Q: What does SevenNet-l3i5 (machine-learned potential) give for Ga3PAs2 in Imm2, orthorhombic (remark: without LO-TO splitting)?
A: The highest-frequency Γ mode without LO–TO splitting is 331 1/cm.

Q: What does SevenNet-0 (machine-learned potential) give for TaWCN in P3m1, trigonal (remark: without LO-TO splitting)?
A: The highest-frequency Γ mode without LO–TO splitting is 737 1/cm.

Task: estimate the MACE-MPA-0 (machine-learned potential) result for PbSrSn2O6 in Fm-3m, cubic (remark: without LO-TO splitting).
Answer: highest-frequency Γ mode without LO–TO splitting 737 1/cm

Q: What does DFT-r2SCAN give for Ga2PAs in P-4m2 (+1% biaxial strain in the (100) plane, other dimensions held) (remark: without LO-TO splitting)?
A: The highest-frequency Γ mode without LO–TO splitting is 359 1/cm.